r2SCAN gives the As_{Si}-v_{O} associate in low quartz (SiO2) (net spin moment: 0 μB for charge +1, 1 μB for charge 0, metastable defect configuration for charge +1) (remark: such values missed their lab check) an emission width at 0 K (electron capture at charge +1) of 0.57 eV and an emission width at 0 K (hole capture at charge 0) of 0.57 eV.

PBEsol with a finer k-mesh on r2SCAN+rVV10 geometries gives a (001)-oriented SrRuO3/P4mm-PbTiO3/SrRuO3 heterostructure with SrO-terminated electrodes under short-circuit boundary conditions (TiO2-terminated film of 21 cation planes, cubic perovskite SrRuO3 electrodes coherently strained to the film, sharp interfaces, monodomain) (remark: the same calculation in HSE06 missed its lab check; sensitive to spin; carriers spilled into the film in r2SCAN+rVV10, so barriers and fields reflect a pinned band edge, not the interface) an electron barrier (interface that the polarization points away from) of 1.24 eV, an electron barrier (interface that the polarization points toward) of -0.14 eV, a hole barrier (interface that the polarization points away from) of 0.35 eV and a hole barrier (interface that the polarization points toward) of 1.74 eV.

LAK on r2SCAN geometries predicts that an O atom (bonded to 3 In at 2.05 to 2.11 Å) in amorphous In2O3 (defect-free, quenched sample 1) (remark: such values missed their lab check; a learned potential made the glass) has a quadrupole coupling C_Q of ¹⁷O of 3.91 MHz.

r2SCAN+rVV10//rev-vdW-DF2 gives an adlayer of WCp on Si-terminated tetragonal WSi2(112) (cell cross-section 1.24 nm^2) (remark: not checked against measurements; at best metastable in rev-vdW-DF2; a forced packing, past saturation) a mean formation energy per adsorbate (4.8 per nm², against W(s), CH4(g) and H2(g)) of 6.14 eV.